With an optimally tuned hybrid (PBE-based, with a spin-orbit correction), we obtain for OsSSb in Fdd2, orthorhombic an offset of the lowest direct gap above the band gap, calculated with the optimally tuned hybrid of 0.21 eV.

With an optimally tuned hybrid (PBE-based), we obtain for Pm4O5Se in P-3m1 (remark: 4f levels left out) an offset of the lowest direct gap above the band gap, calculated with the optimally tuned hybrid of 0.36 eV, an optimally tuned short-range exact-exchange fraction of 36.1 % and a WF spread Ω for the orbital used to tune the hybrid of 2.59 Å².

With an optimally tuned hybrid (PBE-based, with a spin-orbit correction), we obtain for GeSi5 in Pbam an offset of the lowest direct gap above the band gap, calculated with the optimally tuned hybrid of 0.04 eV.

Calculations on HO3PSn in Cmce, orthorhombic with an optimally tuned hybrid (PBE-based, with a spin-orbit correction) yield an offset of the lowest direct gap above the band gap, calculated with the optimally tuned hybrid of 0.18 eV.